First-principles data

formula & symmetry & case & theory & remark & surface formation energy [J/m²] \\
\hline
BaAg$_2$GaSn intermetallic & P4/nmm & (100) face, film thickness 9.5 Å & DFT-PBEsol & - & 0.74 \\
ordered In$_{0.6}$Al$_{0.4}$As$_{0.2}$Sb$_{0.8}$ & C2 & (100) face, film thickness 19.8 Å & r2SCAN+SOC & doubtful: it includes the strain energy of another functional's geometry & 0.74 \\
scandium molybdenum oxide (ScMoO$_2$) & R-3m & (11-20) face, film thickness 10.6 Å & DFT-HSE06 & doubtful: it includes the strain energy of another functional's geometry & -0.05 \\
Mn$_2$Fe$_5$Al intermetallic & I4/mmm & (100) face, film thickness 5.8 Å & DFT-HSE06 & doubtful: it includes the strain energy of another functional's geometry & 1.33 \\
HfPd$_6$Zn$_5$ intermetallic & Cmmm & (010) face, film thickness 18.1 Å & DFT-HSE06 & doubtful: it includes the strain energy of another functional's geometry & 1.40 \\
ordered Sr$_{0.2}$Ca$_{0.8}$S & C2/m & (100) face, film thickness 11.6 Å & WC & doubtful: it includes the strain energy of another functional's geometry & 1.33 \\
Pd2NiTe6 & P-31m & (10-10) surface, 11.9 Å film & SOGGA & doubtful: it includes the strain energy of another functional's geometry & 0.73 \\
iron cobalt germanide (Fe$_2$Co$_3$Ge) & P-3m1 & (10-10) face, film thickness 10.3 Å & DFT-r2SCAN & - & 2.43 \\